Calculated properties

* aqueous [Mn(HPO4)(H2O)5], octahedral, sextet, ligand bound by 1 phosphoryl O, protonated at phosphoryl O; ligand, in any protonation state: phosphate: ωB97M-V/SMD//B3LYP-D4 with no outer waters Wiberg bond order from Mn to the ligand's phosphoryl O 0.23, min. Mn–O(aqua) Wiberg bond order (WBO) 0.14, highest Wiberg bond index (WBI) between Mn and a coordinated water molecule 0.15
* reaction SiH3Cl* → SiH3* + Cl* on Si-terminated NiSi2(111) precovered with 3.3 (EtCp) per nm², supercell area of 1.54 nm²: r2SCAN+rVV10//rev-vdW-DF2 (remark: not checked against measurements; the layer rearranges into a lower form than its reference; the layer has a lower arrangement that the search missed; the search may have missed a lower arrangement of the layer) reaction energy E_rxn, non-interacting separate adsorbates -0.25 eV
* Al3Sc (Pm-3m), isolated 1.18 nm thick (111) slab, 5 monolayers, 300 K, transport along [10-1], projected onto atomic spheres: r²SCAN ballistic conductance projected onto layer 1 from the top (Al + Sc), normalized to the total 21.6 %, ballistic conductance projected onto layer 2 from the top (Al + Sc), normalized to the total 19.6 %, ballistic conductance projected onto layer 3 from the top (Al + Sc), normalized to the total 17.6 %
* an adlayer of atomic N on Al/Ir-terminated IrAl(110), 1.02 nm² cell: optB88-vdW//rev-vdW-DF2 (remark: not checked against measurements; the surface itself rearranges) mean reaction energy per adsorbate for forming the adlayer from N2(g), at 5.9 nm⁻² 0.08 eV, mean reaction energy per adsorbate for forming the adlayer from N2(g), at 11.7 nm⁻² 0.23 eV
* Cu (Fm-3m), substitutional Mn on the Cu site at the 1/2⟨110⟩ edge dislocation, b = 1/2⟨110⟩, line direction ⟨112⟩, slip plane (111), defect spacing of 8.7 Å along the line: GGA-PBEsol (remark: the same calculation in r2SCAN missed its lab check) defect–dislocation binding energy, positive for attraction 0.11 eV
* SiI4(a) → SiI3(a) + I(a) on the Si-terminated (10-12) face of TaSi2: harmonic transition-state theory on RPBE//rev-vdW-DF2 (remark: it probably has a faster way to split) log10 of the reactive sticking probability at 300 °C -9.0
* the aqueous cleavage of the Si-Br bond of SiH2(SiH3)-Br (a cluster model of silicon after a halogen's etch) by water (helped by HF), 3 further explicit waters, etchant at 1 mol/L, an alternative to the lowest path found, direct path with no adduct: r2SCAN-D4/SMD//B3LYP-D4 (remark: this method missed its lab check; rough, as a constrained structure stands in for a saddle) overall free-energy barrier ΔG‡ (25 °C, largest climb from the reactants or any earlier minimum) 45.9 kJ/mol
* Mg and Hf co-doped wurtzite AlN (8.33% and 8.33% of cation sites, respectively), (0001) film, +1% biaxial strain, one Al40Mg4Hf4N48 SQS, single-domain: LDA (remark: the same calculation in r2SCAN+rVV10 missed its lab check) effective thin-film piezoelectric coefficient d33,f (substrate-clamped, along the surface normal) 9.04 pm/V